Simulation summary

* Co₈RuFeZr₂ (P4̄m2): MACE-MPA-0 (machine-learned potential) alloy formation enthalpy from the F4̄3m parent compounds ZrFeCo₄ and ZrRuCo₄ 5.724 meV atom⁻¹